Calculated properties

When the etch step (*Si)2(*SiF)Si• + CF4(g) → (*Si)2(*SiF)SiF + CF3(g) (the dangling bond taking F from CF4) on silicon (100)-(2×1) with a single fluorine on each dimer atom (surface area of 1.18 nm² per cell) is calculated with r2SCAN+rVV10 (remark: not checked against measurements), the adsorption energy before reaction (negative if bound) is -0.26 eV, the reaction energy (from the separated reactants to the separated products) is -0.19 eV, the reaction energy (from the separated reactants to the adsorbed products, before desorption) is -0.48 eV and the desorption energy of the gaseous product is 0.29 eV.
We ran rev-vdW-DF2//r2SCAN+rVV10 on the reaction SiH3Cl(g) → SiH3* + Cl* (dissociative adsorption) at two neighbouring top atoms (bare C and bare C) on otherwise hydrogen-covered 4H-SiC(000$\bar{1}$) (A = 0.98 nm² per surface cell) (remark: not checked against measurements; its electronic state is in doubt) and found that its adsorption energy before reaction (negative if bound) is -0.32 eV.
When the reaction O-H* + SnCl4 → O-SnCl3* + HCl (first ligand exchange) on hydroxyl-covered β-Ga$_{2}$O$_{3}$(010) surface bearing 5.8 terminal and 5.8 bridging OH groups nm⁻² (A = 1.37 nm² per surface cell) is calculated with rev-vdW-DF2//r2SCAN+rVV10 (remark: not checked against measurements), the adsorption energy before reaction (negative if bound) is -1.49 eV, the reaction energy (from the separated reactants to the separated products) is -0.25 eV, the reaction energy (from the separated reactants to the separated products, at the best site found) is -0.89 eV, the reaction energy (from the separated reactants to the adsorbed products, before desorption) is -0.36 eV and the desorption energy of the gaseous product is 0.11 eV.
When the reaction CH3(g) + H* → CH4(g) (abstraction by a radical) at a surface P atom on H-covered In0.5Ga0.5P(001)-2×2 (one H on each dimer, 1.28 nm² cell) is calculated with r2SCAN+rVV10 (remark: not checked against measurements; one random arrangement of the alloy), the adsorption energy before reaction (negative if bound) is -0.11 eV, the reaction energy (from the separated reactants to the separated products) is -1.36 eV, the reaction energy (from the separated reactants to the adsorbed products, before desorption) is -1.51 eV and the desorption energy of the gaseous product is 0.15 eV.
When the reaction Ga(CH3)3(g) → Ga(CH3)2* + CH3* (dissociative adsorption; Ga(CH3)2 goes to the N atom and CH3 to the Ga atom) at two top atoms that surface each other across a trough (bare Ga and bare N) on clean (10$\bar{1}$0) surface of GaN (A = 1.32 nm² per surface cell) is calculated with RPBE//r2SCAN+rVV10 (remark: not checked against measurements), the adsorption energy before reaction (negative if bound) is -0.15 eV and the reaction energy (from the separated reactants to the product) is -0.66 eV.
When the reaction (O)2Hf(C5H5)(NMe2)* + H2O → (O)2Hf(C5H5)(OH)* + HNMe2 (co-reactant's ligand exchange; following O-H* + HfCp(NMe2)3 → O-Hf(C5H5)(NMe2)2* + HNMe2 and then O-H* + O-Hf(C5H5)(NMe2)2* → (O)2Hf(C5H5)(NMe2)* + HNMe2; the grafted Hf is bonded to three O of the surface) on hydroxylated monoclinic HfO2(-111), with 2.3 terminal OH and 2.3 bridging OH per nm² (1.31 nm² cell) is calculated with ωB97M-V//r2SCAN+rVV10 (remark: not checked against measurements), the adsorption energy before reaction (negative if bound) is -1.28 eV, the reaction energy (from the separated reactants to the separated products) is -0.47 eV, the reaction energy (from the separated reactants to the separated products, at the best site found) is -0.64 eV, the reaction energy (from the separated reactants to the adsorbed products, before desorption) is -1.81 eV and the desorption energy of the gaseous product is 1.35 eV.
When the reaction GaCH3(g) + H* → GaH(CH3)* (insertion in a surface bond) at a surface In atom on H-covered InN(0001) (H on three top atoms in four, 1.30 nm² cell) is calculated with rev-vdW-DF2//r2SCAN+rVV10 (remark: not checked against measurements), the adsorption energy before reaction (negative if bound) is -2.15 eV and the reaction energy (from the separated reactants to the product) is -1.62 eV.
When the ligand transfer F* + Hhfac → hfac* + HF, which hands hfac to a top Hf atom (originally bonded to 6 F) on amorphous form of HfOF$_{2}$ (surface area of 1.39 nm² per cell) is calculated with HSE06-D3(BJ)//r2SCAN+rVV10 (remark: not checked against measurements; one site of one small amorphous model), the adsorption energy before reaction (negative if bound) is -1.62 eV, the reaction energy (from the separated reactants to the separated products) is -0.10 eV, the reaction energy (from the separated reactants to the adsorbed products, before desorption) is -0.49 eV, the desorption energy of the gaseous product is 0.40 eV and the reaction energy (from the separated reactants to the separated products, in the surface's lowest form found) is -0.31 eV.